DFT results

* CsHf₈N₁₀ in R3̄m: r²SCAN+rVV10 bulk modulus B 126 GPa